Computed values

La3BN4 [Pnma] was studied in r2SCAN meta-GGA, where its calculated band gap equals 0.68 eV. monoclinic dysprosium oxide was studied in HSE06 hybrid DFT (remark: 4f levels left out), where its calculated band gap equals 5.65 eV. Experiment gives Dy2O3 (Ia-3) a band gap of 4.8 eV. Within rev-vdW-DF2, BaPbO2 [Cc] is found to have a calculated band gap of 1.97 eV. Within an optimally tuned hybrid with spin-orbit coupling, LiTlBaMgF6 [#216] is found to have a calculated band gap of 8.13 eV. Cs3Sc2Br9 [#164] was studied in HSE06 with spin-orbit coupling, where its calculated band gap equals 4.00 eV. CrTeO3 [#62] was studied in r2SCAN+U, where its calculated band gap equals 2.04 eV. Zn2AlPN4 [#121] was studied in r2SCANh, where its calculated band gap equals 3.78 eV. Cs3InCl6 [P21/c] (start: r²SCAN) was studied in GW (G₀W₀@r2SCAN), where its calculated band gap equals 7.00 eV. Within HSE06 hybrid DFT, BaSrTc2O6 [#123] is found to have a calculated band gap of 2.86 eV. BeSiO2(OH)2 [#4] was studied in r2SCAN+rVV10, where its calculated band gap equals 6.13 eV. Ba2PbUO6 [#225] was studied in HSE06 hybrid DFT, where its calculated band gap equals 2.58 eV. Within GGA-PBE, Pb3O2(TeO3) [#36] is found to have a calculated band gap of 2.50 eV.